Computed values

1. K3TaTe3S in R3m: r2SCAN+rVV10 density of states effective mass for electrons 2.2 m₀, electron effective density of states (Nc) at 300 K 8.3e+19 per cm³, energy separation between the two lowest conduction bands 0.00 eV, mh* 0.70 m₀, effective hole mass for density of states calculations 0.76 m₀, valence band effective density of states Nv at 300 K 1.7e+19 per cm³
2. PtSnTe in P213: r2SCAN meta-GGA density of states effective mass for electrons 1.8 m₀, electron effective density of states (Nc) at 300 K 6.1e+19 per cm³, energy separation between the two lowest conduction bands 0.00 eV, mh* 0.23 m₀, effective hole mass for density of states calculations 1.5 m₀, valence band effective density of states Nv at 300 K 4.4e+19 per cm³
3. C10H12N2O2 in P21: r2SCAN+rVV10 density of states effective mass for electrons 9.1 m₀, electron effective density of states (Nc) at 300 K 6.9e+20 per cm³, energy separation between the two lowest conduction bands 0.00 eV, mh* 3.3 m₀, effective hole mass for density of states calculations 2.9 m₀, valence band effective density of states Nv at 300 K 1.2e+20 per cm³
4. C12H8AgF3N2O4S in P-1: r2SCAN+rVV10 density of states effective mass for electrons 9.3 m₀, electron effective density of states (Nc) at 300 K 7.1e+20 per cm³, energy separation between the two lowest conduction bands 0.04 eV, effective hole mass for density of states calculations 19 m₀, valence band effective density of states Nv at 300 K 2e+21 per cm³, energy offset between the first and second valence bands 0.00 eV
5. Sr3SnN in C2/m: r2SCAN+rVV10 density of states effective mass for electrons 0.40 m₀, electron effective density of states (Nc) at 300 K 6.2e+18 per cm³, energy separation between the two lowest conduction bands 0.76 eV, mh* 0.49 m₀, effective hole mass for density of states calculations 0.56 m₀, valence band effective density of states Nv at 300 K 1.1e+19 per cm³
6. RaPoI in Immm: r2SCAN+rVV10 density of states effective mass for electrons 2.2 m₀, electron effective density of states (Nc) at 300 K 8.4e+19 per cm³, energy separation between the two lowest conduction bands 1.75 eV, mh* 1.2 m₀, effective hole mass for density of states calculations 2.3 m₀, valence band effective density of states Nv at 300 K 8.7e+19 per cm³
7. Mg2Se3O8 in C2/c: r2SCAN meta-GGA density of states effective mass for electrons 4.6 m₀, electron effective density of states (Nc) at 300 K 2.5e+20 per cm³, energy separation between the two lowest conduction bands 0.40 eV, mh* 5.6 m₀, effective hole mass for density of states calculations 9.2 m₀, valence band effective density of states Nv at 300 K 7e+20 per cm³
8. Nb2Ir2GaBi in I-42d: r2SCAN meta-GGA density of states effective mass for electrons 0.44 m₀, electron effective density of states (Nc) at 300 K 7.4e+18 per cm³, energy separation between the two lowest conduction bands 0.00 eV, mh* 0.72 m₀, effective hole mass for density of states calculations 1.4 m₀, valence band effective density of states Nv at 300 K 4.1e+19 per cm³